First-principles data

NaMo3Se3 [P63/m] by r2SCAN → Bader partial charge averaged over Na sites 0.89 e, Bader partial charge averaged over Mo sites 0.64 e, Bader partial charge averaged over Se sites -0.93 e
ZrZnGe₂ [P4/nmm] by r2SCAN → per-atom electron population of the occupied Ge(4p) states 3.0, occupied Ge 4p band centre relative to EF -3.65 eV
La2AuAl7 [P4mm] by r2SCAN → modulus of rigidity 47.4 GPa, elastic modulus 119 GPa, Poisson ratio 0.26, theoretical density 5.24 g/cc, bulk modulus 81.9 GPa, A^U 0.20
SrAu10Sn [Pmmm] by r2SCAN → unscreened Drude plasma energy 4.71 eV, minimum unscreened plasma energy over polarizations 4.23 eV, localized surface plasmon resonance quality factor −ε1/ε2 at 633 nm 0.70, fraction of incident sunlight absorbed by an opaque specimen 34 %, daylight transmittance of a 10 nm film 34 %, bandwidth of hyperbolic dispersion 0.00 eV
Ho₂Cu₂O₅ [Pna2₁] by r2SCAN → ΔHf -2.50 eV atom⁻¹
Tl₅I₅Br [C2/m] by r2SCAN+rVV10 → average Bader volume of Tl 31.4 Å³, average Bader volume of I 50.1 Å³, average Bader volume of Br 38.1 Å³
CsSbPoO₆ [Imma] by r2SCAN → r2SCAN band gap without spin-orbit coupling 0.33 eV
LiCu₂O₃ [Pmmn] by r2SCAN → unsigned quadrupole coupling constant (QCC) of Cu 45.8 MHz, frequency of the uppermost Cu NQR line 23.0 MHz
Ce₃ONSe₂ [C2/m] by r2SCAN → per-atom electron population of the occupied N(2p) states 3.8, occupied N 2p band center relative to the valence band maximum -3.08 eV, per-atom electron population of the occupied Se(4p) states 4.6, occupied Se 4p band center relative to the valence band maximum -3.65 eV
Sc₂RuAl₃ [P6₃/mmc] by r2SCAN (remark: metallic, and in good metals electrons carry most of the heat) → K/μ 1.62, longitudinal acoustic velocity 7.09 km/s, shear sound velocity 4.12 km/s, average elastic wave velocity vm 4.58 km/s, characteristic Debye temperature Θ 528 K, minimum phonon thermal conductivity 1.3 W m-1 K-1
IrCl4F6 [P21/c] by r2SCAN+rVV10 → second-order elastic constant C44 2.5 GPa, second-order elastic constant C55 8.9 GPa, second-order elastic constant C66 4.9 GPa, second-order elastic constant C15 -6.4 GPa, second-order elastic constant C25 1.4 GPa, second-order elastic constant C35 -0.9 GPa
CsRbFeBr₄ [P1̄] by HSE06 → theoretical energy band gap 3.57 eV
Cd₃IO₆ [R3̄] by r2SCAN → Vzz at the Cd nucleus 9.47 ×10²¹ V/m², asymmetry parameter of the electric field gradient at Cd 0.88
Ba2SiAs2 [P21/c] by r2SCAN+rVV10 → slope of Eg versus pressure -14.4 meV/GPa, theoretical V(dE_g/dV) 0.58 eV, theoretical direct-gap volume deformation potential aV 0.36 eV, bulk modulus 40.2 GPa
V₄NiRu₅ [P4/mmm] by r2SCAN + SOC → magnetocrystalline anisotropy K 0.30 MJ/m³, magnetocrystalline energy 0.082 meV per magnetic atom, spin magnetization 0.05 T
U4Tc7Ge6 [Im-3m] by r2SCAN → per-atom electron population of the occupied Ge(4s) states 1.2, occupied Ge 4s band centre relative to EF -9.03 eV, per-atom electron population of the occupied Ge(4p) states 2.6, occupied Ge 4p band centre relative to EF -3.19 eV
RbLaCu₂F₈ [I422] by HSE06 → theoretical smallest direct band-gap energy Eg,dir 5.55 eV
Ba2Pt4Ga3Bi [P-4m2] by r2SCAN → density of electronic states at εF 0.40 per eV per atom
TiTaTe₄ [P2/m] by r2SCAN+rVV10 → second-order elastic constant C46 5.7 GPa
Sr₂Rh₁₂Sn₇ [P6̄] by r2SCAN → nearest-neighbour Rh–Sn distance 2.54 angstrom, nearest-neighbour Sr–Rh distance 3.35 angstrom, nearest-neighbour Sr–Sn distance 3.38 angstrom
ScCuSi₂ [Cmcm] by r2SCAN → volume-normalized absorption cross section of a small nanosphere in water (400–700 nm) 13 μm²/μm³, volume-normalized absorption cross section of a small nanosphere in water (700–1350 nm) 4.3 μm²/μm³
EuGe(PO₄)₂ [C2/m] by r2SCAN → unsigned quadrupole coupling constant (QCC) of Ge 18.1 MHz, frequency of the uppermost Ge NQR line 3.00 MHz, Vzz at the P nucleus -2.99 ×10²¹ V/m², asymmetry parameter of the electric field gradient at P 0.03
CuIn₅Se₈ [P4̄2m] by r2SCAN+rVV10 → occupied Se 4p band center relative to the valence band maximum -3.00 eV
TlPbO₂Br [P2₁/m] by r2SCAN+rVV10 → Vzz at the Tl nucleus 16.3 ×10²¹ V/m², asymmetry parameter of the electric field gradient at Tl 0.97, Vzz at the Pb nucleus -16.4 ×10²¹ V/m², asymmetry parameter of the electric field gradient at Pb 0.85, Vzz at the Br nucleus 34.5 ×10²¹ V/m², asymmetry parameter of the electric field gradient at Br 0.12